r2SCAN ΔSCF on r2SCAN+rVV10 geometries predicts that an N atom (in C8H19N2Si; bonded to C and Si, and to Si of the surface; N-C 1.49 Å, N-Si 1.75 Å, N-surface Si 1.71 Å) of reacted SiH2(NHtBu)2 (split into C8H19N2Si (on N and Si), H (on Si) and 2 × H (on N)) on bare β-Si3N4(0001) (coverage 0.67 per nm²) (remark: its lab check passed, but had no case like this; the surface is metastable, as it has a lower form; other products may be lower) has a binding energy E_b of the nitrogen 1s level with respect to the vacuum level of the surface without adsorbates (calibrated to one measured line) of 403.00 eV, a ΔE_B(N 1s) relative to the substrate line of 0.36 eV, a N 1s XPS shift due to initial-state effects, measured from the substrate's own peak of 0.20 eV and a relaxation contribution to the N 1s chemical shift with respect to the substrate peak of 0.16 eV.

HSE06 ΔSCF on r2SCAN+rVV10 geometries predicts that an N atom (bonded to 2 C and Mo, and to Hf of the surface; one of 2 alike) of intact adsorbed Mo(NtBu)2(NMe2)2 on OH-terminated m-HfO2(-111) (terminal OH: 2.3 nm⁻², bridging OH: 2.3 nm⁻²) (surface coverage 0.57 nm⁻²) (remark: its lab check passed, but had no case like this) has a binding energy E_b of the nitrogen 1s level with respect to the vacuum level of the surface without adsorbates (calibrated to one measured line) of 402.87 eV.